First-principles data

Formula & Symmetry & System & Method & Remark & Result \\
\hline
S1 Sn3 Zr5 & P63/mcm, no. 193 & neutral vacant Zr site (VZr) (8-fold site), 36 atoms per supercell & r²SCAN+SOC & - & density of states within about 0.4 eV of the Fermi level 0.547 states/eV per atom \\
Co6 Ga5 Ge1 & Cmmm, no. 65 & neutral vacant Ga site (VGa) (site 1 of 3), 36 atoms per supercell & DFT (PBEsol) & - & density of states within about 0.4 eV of the Fermi level 0.633 states/eV per atom; net spin moment of the cell 0.001 μB; largest spin moment on one atom 0.000 μB \\
Al2 Au1 Ti1 & P4/mmm, no. 123 & neutral vacant Au site (VAu), 32 atoms per supercell & v2-sregTM & - & density of states within about 0.4 eV of the Fermi level 0.541 states/eV per atom \\
Ag1 Ir3 Sc4 & P4/mmm, no. 123 & neutral vacant Ir site (VIr) (8-fold site), 32 atoms per supercell & OFR2 & - & density of states within about 0.4 eV of the Fermi level 0.573 states/eV per atom \\
Al1 Au4 P10 & R3m, no. 160 & - & DFT (PBEsol) & - & density of states within about 0.4 eV of the Fermi level 0.238 states/eV per atom \\
Ni12 Zr1 & C2/m, no. 12 & - & DFT (PBEsol) & doubtful: it relaxed to a cell whose proportions differ from the given one's by over 8% & density of states within about 0.4 eV of the Fermi level 1.544 states/eV per atom; spin polarisation near the Fermi level -39.97 %; largest spin moment on one atom 0.465 μB \\
Mo3 Se8 Ti1 & Pmm2, no. 25 & - & vdW-DF3-opt2 & - & density of states within about 0.4 eV of the Fermi level 0.377 states/eV per atom \\
NpAs2 (neptunium diarsenide) & P4/nmm, no. 129 & neutral interstitial As (As_i), 24 atoms per supercell & DFT-LDA & - & density of states within about 0.4 eV of the Fermi level 1.966 states/eV per atom; spin polarisation near the Fermi level 76.63 %; net spin moment of the cell 24.15 μB; largest spin moment on one atom 3.100 μB \\
C21 Hf7 Mo1 Nb13 W7 & R3, no. 146 & - & rMS-RPBEl & - & density of states within about 0.4 eV of the Fermi level 0.331 states/eV per atom \\
ScNi5 & P6/mmm & - & DFT (PBEsol) & - & density of states within about 0.4 eV of the Fermi level 1.162 states/eV per atom; spin polarisation near the Fermi level -21.13 %; largest spin moment on one atom 0.310 μB \\
Ba2Sr2Zn & I4/mmm & Ca substituting for Ba, 25% Ca & r²SCAN+D3(BJ) & - & density of states within about 0.4 eV of the Fermi level 1.039 states/eV per atom \\
Cr2As & P4/nmm & Mn substituting for Cr (9-fold site), 1 in 16 & HSE06 hybrid DFT & doubtful: the run may have ended in a false, metastable or unconverged electronic or spin state & density of states within about 0.4 eV of the Fermi level 0.404 states/eV per atom; spin polarisation near the Fermi level 52.09 %; net spin moment of the cell 68.28 μB; largest spin moment on one atom 4.443 μB \\
Ga1 Mg14 Zn1 & P-6m2, no. 187 & neutral Zn antisite on the Mg site (ZnMg) (next to 1 Ga, 10 Mg and 1 Zn), 48 atoms per supercell & HSE06 hybrid DFT & - & density of states within about 0.4 eV of the Fermi level 0.322 states/eV per atom \\
Mo3 S7 Ta1 Te1 & P3m1, no. 156 & - & rVV10 & - & density of states within about 0.4 eV of the Fermi level 0.260 states/eV per atom \\
Ag1 Y3 Zn2 & P-3m1, no. 164 & - & r2SCAN meta-GGA & - & density of states within about 0.4 eV of the Fermi level 0.767 states/eV per atom; energy of mixing from YAg and YZn in the Pm-3m structure 5.017 meV/atom \\
Hf8C3N3 & P-1 & neutral Hf vacancy (site 2 of 5), 28-atom cell & r2SCAN meta-GGA & - & density of states within about 0.4 eV of the Fermi level 0.354 states/eV per atom \\
Ba3 Mg8 Sr1 & R3m, no. 160 & neutral vacant Sr site (VSr), 48 atoms per supercell & MS-PBEl & - & density of states within about 0.4 eV of the Fermi level 0.859 states/eV per atom \\
C15 ThOs2 & - & - & DFT (PBEsol) & - & density of states within about 0.4 eV of the Fermi level 0.945 states/eV per atom \\
Ag2 Al3 Cu2 & R3m, no. 160 & substitutional Co on the Cu site (CoCu) (next to 6 Al and 6 Cu), substituted fraction x = 1/8 & DFT (PBEsol) & - & density of states within about 0.4 eV of the Fermi level 0.351 states/eV per atom \\
Au1 Mn4 N2 Ni1 & P-6m2, no. 187 & substitutional Co on the Ni site (CoNi), substituted fraction x = 1/4 & r2SCAN meta-GGA & - & density of states within about 0.4 eV of the Fermi level 0.555 states/eV per atom; spin polarisation near the Fermi level -13.85 %; net spin moment of the cell 52.4 μB; largest spin moment on one atom 3.029 μB \\
Si4 Zr5 & P63/mcm, no. 193 & neutral vacant Zr site (VZr) (7-fold site), 36 atoms per supercell & r²SCAN+D3(BJ)-ATM & - & density of states within about 0.4 eV of the Fermi level 0.534 states/eV per atom \\
Ca4 In3 Mg1 & R-3m, no. 166 & - & PBEsol+D3(BJ) & - & density of states within about 0.4 eV of the Fermi level 0.527 states/eV per atom \\
Ca1 Ir2 Nb2 & I4/mmm, no. 139 & - & DFT (PBEsol) & - & density of states within about 0.4 eV of the Fermi level 0.523 states/eV per atom \\
Se5 Y6 Zn1 & C2/m, no. 12 & neutral vacant Se site (VSe) (site 3 of 3), 36 atoms per supercell & DFT (PBEsol) & - & density of states within about 0.4 eV of the Fermi level 0.445 states/eV per atom \\